Compound, Theory, Remark, Energy of a surface-bond-breaking form relative to the ground-state intact form [eV]
a 5-atom W cluster on bare hexagonal La2O3(0001), r2SCAN+rVV10, "this method missed its lab check; reactions weren't searched for, so a lower one may exist", 0.02